Computed values

- bixbyite In2O3, Ga–Zn defect pair (Ga_In–Zn_In), -1 charge state, at the In site coordinated by 6 O (2.18 Å) and the one coordinated by 6 O (2.13–2.23 Å): DFT-r2SCAN (remark: such values missed their lab check, which had only other elements) In 3d binding-energy shift from the defect-free crystal in the initial-state approximation (average of 2 atoms 2.8 Å from the defect center) -0.41 eV, In 3d E_B(defective) − E_B(pristine) in the initial-state picture for an atom 3.9 Å from the defect centre -0.39 eV, In 3d E_B(defective) − E_B(pristine) in the initial-state picture for an atom 4.5 Å from the defect centre -0.39 eV